{"compound": "polar orthorhombic hafnia", "space_group": "No. 29", "system": "N at the O position neighboring N at the O position (N_O–N_O), charge +3, spin 1/2, on the O site with 3 Hf at a mean 2.10 Å and the O site with 4 Hf at a mean 2.18 Å, about C1 symmetry, nucleus: O with 4 Hf at 2.14 to 2.28 Å, 4.39 Å from the atom with the most spin", "method": "r2SCAN on HSE06 geometries", "remark": "the electron may be partly the host's own", "local spin population from Voronoi analysis [electrons]": 0.008}
{"compound": "beta-silicon carbide", "system": "B at the Si position neighboring B at the Si position (B_Si–B_Si), 3C polytype, charge -1, spin 1/2, about Cs symmetry, nucleus: Si with 4 C at 1.88 to 1.90 Å, 4.92 Å from the atom with the most spin, mean of 2 alike", "method": "hybrid DFT (HSE06)", "local spin population from Voronoi analysis [electrons]": 0.009, "l = 0 projected spin population in the atom's PAW sphere [electrons]": 0.001, "p-orbital spin population in the atom's PAW sphere [electrons]": 0.006, "d-projected spin magnetization within the atom's PAW sphere [electrons]": 0.001}
{"compound": "monoclinic zirconium dioxide", "system": "Sc at the Zr position neighboring Cl at the O position (Sc_Zr–Cl_O), charge +1, spin 1/2, on the O site with 3 Zr at a mean 2.09 Å, about C1 symmetry, nucleus: Cl with 3 O at 2.40 to 2.73 Å, 1 Sc at 2.41 Å and 3 Zr at 2.54 to 3.09 Å, part of the defect, 2.4 Å from the atom with the most spin", "method": "r2SCAN on HSE06 geometries", "remark": "this charge is never the stable one", "local spin population from Voronoi analysis [electrons]": 0.130}
{"compound": "zircon (ZrSiO₄)", "system": "Y at the Zr position neighboring N at the O position (Y_Zr–N_O), charge 0, spin 1, about Cs symmetry, nucleus: Si with 3 O at 1.58 to 1.60 Å and 1 N at 1.78 Å, 1.78 Å from the atom with the most spin", "method": "DD-PBE0 on HSE06 geometries", "local spin population from Voronoi analysis [electrons]": 0.001}
{"compound": "wurtzite gallium(III) nitride", "space_group": "No. 186", "system": "Mn at the Ga position neighboring Cd at the Ga position (Mn_Ga–Cd_Ga), charge 0, spin 3/2, about Cs symmetry, nucleus: Mn with 4 N at 1.79 to 1.94 Å, part of the defect and with the most spin", "method": "PBEsol on HSE06 geometries", "local spin population from Voronoi analysis [electrons]": 2.686}
{"compound": "β-Ga2O3", "space_group": "C2/m", "system": "Mn on Ga's site, charge -1, spin 5/2, on the Ga site with 6 O at a mean 2.00 Å, about Cs symmetry, nucleus: Mn with 6 O at 2.06 to 2.25 Å, part of the defect and with the most spin", "method": "r2SCAN on HSE06 geometries", "local spin population from Voronoi analysis [electrons]": 4.575}
{"compound": "antiferrodistortive STO", "system": "Tc at the Ti position (Tc_Ti), charge +2, spin 1/2, about C1 symmetry, nucleus: Ti with 6 O at 1.89 to 2.01 Å, 3.94 Å from the atom with the most spin", "method": "hybrid DFT (HSE06)", "remark": "some of the distortion may be the host's own", "local spin population from Voronoi analysis [electrons]": 0.003, "d-projected spin magnetization within the atom's PAW sphere [electrons]": 0.003}
{"compound": "diamond (carbon)", "system": "Na at a substitutional site (Na_C), charge 0, spin 3/2, about Td symmetry, nucleus: C with 4 C at 1.52 to 1.55 Å, 2.28 Å from the atom with the most spin, mean of 12 alike", "method": "r2SCAN on HSE06 geometries", "local spin population from Voronoi analysis [electrons]": 0.037}
{"compound": "hexagonal La2O3", "space_group": "P-3m1", "system": "Cu on La's site, charge +1, spin 1/2, about C1 symmetry, nucleus: La with 7 O at 2.33 to 2.78 Å, 2.78 Å from the atom with the most spin", "method": "DD-PBE0 on HSE06 geometries", "remark": "a lower, rearranged state exists", "local spin population from Voronoi analysis [electrons]": -0.005}
{"compound": "beta-silicon nitride", "system": "Se at the N position (Se_N), charge -2, spin 1/2, on the N site with 3 Si at a mean 1.74 Å, about C1 symmetry, nucleus: Si with 4 N at 1.71 to 1.74 Å, 3.02 Å from the atom with the most spin", "method": "hybrid DFT (HSE06)", "remark": "this charge is never the stable one", "local spin population from Voronoi analysis [electrons]": 0.018, "l = 0 projected spin population in the atom's PAW sphere [electrons]": 0.006, "p-orbital spin population in the atom's PAW sphere [electrons]": 0.008, "d-projected spin magnetization within the atom's PAW sphere [electrons]": 0.002}
{"compound": "zircon-type hafnium orthosilicate", "system": "Si on the Hf site neighboring La at the Hf position (Si_Hf–La_Hf), charge -2, spin 1/2, about C1 symmetry, nucleus: La with 8 O at 2.29 to 2.46 Å, part of the defect, 3.29 Å from the atom with the most spin", "method": "r2SCAN on HSE06 geometries", "local spin population from Voronoi analysis [electrons]": 0.002}
{"compound": "theta-aluminum oxide", "system": "Si at the Al position neighboring Hf at the Al position (Si_Al–Hf_Al), charge +1, spin 1/2, on the Al site with 4 O at a mean 1.77 Å and the Al site with 6 O at a mean 1.93 Å, about Cs symmetry, nucleus: Al with 6 O at 1.84 to 2.01 Å, 4.38 Å from the atom with the most spin", "method": "r2SCAN on HSE06 geometries", "remark": "this charge is never the stable one", "local spin population from Voronoi analysis [electrons]": 0.008}
{"compound": "wurtzite aluminum nitride", "space_group": "No. 186", "system": "Hf at the Al position neighboring Ga at the Al position (Hf_Al–Ga_Al), charge 0, spin 1/2, about C1 symmetry, nucleus: Hf with 5 N at 2.02 to 2.94 Å, part of the defect and with the most spin", "method": "r2SCAN on HSE06 geometries", "local spin population from Voronoi analysis [electrons]": 0.313}
{"compound": "zinc-blende GaAs", "space_group": "F-43m", "system": "Be on Ga's site next to a vacancy of As, charge -1, spin 1/2, about Cs symmetry, nucleus: Ga with 4 As at 2.45 to 2.46 Å, 4.14 Å from the atom with the most spin", "method": "DD-PBE0 on HSE06 geometries", "remark": "this charge is never the stable one", "local spin population from Voronoi analysis [electrons]": 0.025}
{"compound": "diamond cubic Si", "space_group": "Fd-3m", "system": "Au on Si's site next to Ge on Si's site, charge 0, spin 3/2, about C3v symmetry, nucleus: Au with 3 Si at 2.42 Å and 1 Ge at 2.52 Å, part of the defect and with the most spin", "method": "PBEsol on HSE06 geometries", "remark": "the ground state is unsure", "local spin population from Voronoi analysis [electrons]": 0.454}
{"compound": "HZO", "space_group": "No. 7", "system": "H interstitial defect neighboring Ti at the Hf position (Hᵢ–Ti_Hf), polar orthorhombic phase, Hf and Zr in alternate (001) planes, charge -3, spin 1, about C1 symmetry, nucleus: Hf with 7 O at 2.04 to 2.28 Å, 3.53 Å from the atom with the most spin", "method": "hybrid DFT (HSE06)", "local spin population from Voronoi analysis [electrons]": 0.002, "d-projected spin magnetization within the atom's PAW sphere [electrons]": 0.001}
{"compound": "zinc-blende GaP", "space_group": "F-43m", "system": "Si on Ga's site next to a vacancy of Ga, charge -1, spin 1/2, about C1 symmetry, nucleus: P with 3 Ga at 2.31 to 2.33 Å, 3.63 Å from the atom with the most spin", "method": "PBEsol on HSE06 geometries", "local spin population from Voronoi analysis [electrons]": 0.017}
{"compound": "tetragonal rutile stannic oxide", "system": "Sn-site vacancy neighboring Nb at the Sn position (V_Sn–Nb_Sn), charge -2, spin 1/2, about C1 symmetry, nucleus: Sn with 6 O at 2.02 to 2.07 Å, 2.06 Å from the atom with the most spin", "method": "hybrid DFT (HSE06)", "local spin population from Voronoi analysis [electrons]": -0.007, "l = 0 projected spin population in the atom's PAW sphere [electrons]": -0.006, "p-orbital spin population in the atom's PAW sphere [electrons]": -0.008, "f component of the site's PAW-sphere spin magnetisation [electrons]": 0.003}